1. Ir(111)-(2×2) with 0.25 ML of O in fcc sites, surface Ir atom (bonded to 9 Ir, and to Cl of the adsorbate; 1.2 Å below the adsorbate-free surface's top heavy atom; one of 2 alike) beside intact adsorbed NbCl5, at a coverage of 0.98/nm²: r2SCAN on r2SCAN+rVV10 geometries (remark: partly dissociated, with a bond stretched by over 18%; at best metastable, as a reacted form is lower; a bond of the surface opens) Bader atomic charge q(Ir) in the electronic ground state 0.11 e, final-state Bader charge of Ir, including the core-hole charge -0.06 e, max–min spread in initial-state Ir 4f7/2 chemical shifts among like atoms 0.23 eV